non-polar orthorhombic (Pbcn) HfO2 with Al on 12.5% of the cation sites and compensating vacancies on 3.12% of the O sites, with the dopants filling adjacent cation planes in turn, normal to the polar phase's b axis, stress-free, Hf28Al4O62 cell
functional: r2SCAN
remark: not checked against measurements
smallest pseudocubic lattice constant: 4.841 Å
second-longest pseudocubic lattice parameter: 5.212 Å
longest pseudocubic lattice parameter: 5.654 Å

monoclinic (P21/c) Hf0.5Zr0.5O2 with Mg on 6.25% of the cation sites and compensating vacancies on 3.12% of the O sites, clamped to the polar phase's (001) plane at -2% biaxial strain, in its own lowest orientation, one quasi-random Hf15Zr15Mg2O62 cell
functional: r2SCAN
remark: not checked against measurements
smallest pseudocubic lattice constant: 4.955 Å
second-longest pseudocubic lattice parameter: 5.132 Å
longest pseudocubic lattice parameter: 5.380 Å

(La, Ta) co-doped monoclinic ZrO2 (P21/c) with 3.12% La and 3.12% Ta on the cation sites, stress-free, one quasi-random Zr30LaTaO64 cell
functional: PBEsol
remark: not checked against measurements
smallest pseudocubic lattice constant: 5.143 Å
second-longest pseudocubic lattice parameter: 5.224 Å
longest pseudocubic lattice parameter: 5.300 Å

monoclinic (P21/c) Hf0.5Zr0.5O2 with Sr on 6.25% of the cation sites and compensating vacancies on 3.12% of the O sites, clamped to the polar phase's (111) plane at +2% biaxial strain, in its own lowest orientation, one quasi-random Hf15Zr15Sr2O62 cell
functional: r2SCAN
remark: not checked against measurements
smallest pseudocubic lattice constant: 4.994 Å
second-longest pseudocubic lattice parameter: 5.174 Å
longest pseudocubic lattice parameter: 5.346 Å

tetragonal (P42/nmc) ZrO2 co-doped with 3.12 at.% Ba and 6.25 at.% Ta (cation basis), stress-free, one quasi-random Zr29Ta2BaO64 cell
functional: PBEsol
remark: not checked against measurements; the tetragonal cell is distorted, and is tetragonal only on average
smallest pseudocubic lattice constant: 5.095 Å
second-longest pseudocubic lattice parameter: 5.103 Å
longest pseudocubic lattice parameter: 5.210 Å

HfO2 in the orthorhombic Pbcn structure with 3.12% Ba on the cation sublattice and 1.56% charge-compensating vacancies on the O sublattice, clamped to the polar phase's (001) plane at -2% biaxial strain, in its own lowest orientation, one quasi-random Hf31BaO63 cell
functional: r2SCAN
remark: not checked against measurements
smallest pseudocubic lattice constant: 4.932 Å
second-longest pseudocubic lattice parameter: 5.164 Å
longest pseudocubic lattice parameter: 5.757 Å

non-polar Pbcn phase of Hf0.5Zr0.5O2 with 18.8% of the cations replaced by Ge, stress-free, one quasi-random Hf13Zr13Ge6O64 cell
functional: r2SCAN
remark: not checked against measurements
smallest pseudocubic lattice constant: 4.874 Å
second-longest pseudocubic lattice parameter: 5.116 Å
longest pseudocubic lattice parameter: 5.580 Å

monoclinic (P21/c) ZrO2 with Ce on 9.38% of the cation sites, stress-free, one quasi-random Zr29Ce3O64 cell
functional: r2SCAN+rVV10
smallest pseudocubic lattice constant: 5.172 Å
second-longest pseudocubic lattice parameter: 5.262 Å
longest pseudocubic lattice parameter: 5.324 Å

vacancy-compensated Mg-doped Hf0.5Zr0.5O2 (monoclinic, P21/c) with 3.12% Mg on cation sites and 1.56% vacancies on O sites, clamped to the polar phase's (111) plane at +2% biaxial strain, in its own lowest orientation, one quasi-random Zr16Hf15MgO63 cell
functional: LDA
remark: not checked against measurements
smallest pseudocubic lattice constant: 4.911 Å
second-longest pseudocubic lattice parameter: 5.054 Å
longest pseudocubic lattice parameter: 5.278 Å

antipolar orthorhombic (Pbca) Hf0.5Zr0.5O2 with Gd on 6.25% of the cation sites, Ga on 6.25% of the cation sites and compensating vacancies on 3.12% of the O sites, stress-free, one quasi-random Hf14Zr14Gd2Ga2O62 cell
functional: LDA
remark: not checked against measurements
smallest pseudocubic lattice constant: 4.990 Å
second-longest pseudocubic lattice parameter: 5.047 Å
longest pseudocubic lattice parameter: 5.188 Å

vacancy-compensated Yb-doped ZrO2 (monoclinic, P21/c) with 12.5% Yb on cation sites and 3.12% vacancies on O sites, stress-free, one quasi-random Zr28Yb4O62 cell
functional: PBEsol
remark: not checked against measurements
smallest pseudocubic lattice constant: 5.168 Å
second-longest pseudocubic lattice parameter: 5.227 Å
longest pseudocubic lattice parameter: 5.306 Å

tetragonal (P42/nmc) ZrO2 with Sc on 3.12% of the cation sites and F on 1.56% of the anion sites, stress-free, one quasi-random Zr31ScO63F cell
functional: LDA
remark: not checked against measurements
smallest pseudocubic lattice constant: 5.031 Å
second-longest pseudocubic lattice parameter: 5.031 Å
longest pseudocubic lattice parameter: 5.110 Å

tetragonal (P42/nmc) phase of ZrO2 doped with Al on 6.25% of cation sites, with 1.56% of the O sites vacant for charge compensation, clamped to the polar phase's (111) plane at 0% biaxial strain, in its own lowest orientation, one quasi-random Zr30Al2O63 cell
functional: LDA
remark: not checked against measurements
smallest pseudocubic lattice constant: 5.016 Å
second-longest pseudocubic lattice parameter: 5.025 Å
longest pseudocubic lattice parameter: 5.122 Å

Ge-doped m-Hf0.5Zr0.5O2 (P21/c), 6.25 cat% Ge, clamped to the polar phase's (001) plane at +3% biaxial strain, in its own lowest orientation, one quasi-random Hf15Zr15Ge2O64 cell
functional: PBEsol
remark: not checked against measurements
smallest pseudocubic lattice constant: 5.061 Å
second-longest pseudocubic lattice parameter: 5.165 Å
longest pseudocubic lattice parameter: 5.425 Å

monoclinic (P21/c) ZrO2 with Ti on 12.5% of the cation sites, clamped to the polar phase's (001) plane at +2% biaxial strain, in its own lowest orientation, one quasi-random Zr28Ti4O64 cell
functional: PBEsol
remark: not checked against measurements
smallest pseudocubic lattice constant: 5.105 Å
second-longest pseudocubic lattice parameter: 5.107 Å
longest pseudocubic lattice parameter: 5.346 Å

co-substituted antipolar Pbca-Hf0.5Zr0.5O2 with Y at a cation fraction of 6.25% and F at an anion fraction of 3.12%, stress-free, one quasi-random Hf15Zr15Y2O62F2 cell
functional: PBEsol
remark: not checked against measurements
smallest pseudocubic lattice constant: 5.025 Å
second-longest pseudocubic lattice parameter: 5.084 Å
longest pseudocubic lattice parameter: 5.249 Å